Calculated properties

PaOsSb (space group No. 216) / PET-MAD, Reuss's bound at 300 K (on a structure that the potential relaxed and DFT didn't) / MLIP-predicted bulk modulus (Reuss average) at 300 K: 130 GPa
lithium aluminum tetrabromide (space group No. 63) / r2SCAN, harmonic / lowest zone-center optical phonon frequency from r2SCAN (imaginary modes shown as negative): 33 cm⁻¹ / ω_max(Γ) (r2SCAN, no LO-TO splitting): 430 cm⁻¹ / lowest phonon frequency at cell-doubling wave vectors from r2SCAN (negative values denote imaginary modes): 27 cm⁻¹ / r2SCAN imaginary soft-mode frequency (most negative value, 0 if none): 0 cm⁻¹ / max. phonon freq. (r2SCAN): 448 cm⁻¹ / avg. phonon freq. (DFT, r2SCAN): 151 cm⁻¹
lanthanum(III) tungstate (space group No. 60) / DFT (r2SCAN) / ε_inf: 2.60 / wavenumber of the lowest optical phonon at the Γ point: 24 cm⁻¹ / maximum zone-center phonon frequency with LO-TO splitting: 1001 cm⁻¹
Y2Ru2I (space group No. 194) / r2SCAN+rVV10 / theoretical density: 6.54 g/cm^3 / formation energy ΔEcp relative to the most competing phases: 64 meV per atom / cohesion energy: 5.34 eV per atom / N(EF): 0.36 per eV per atom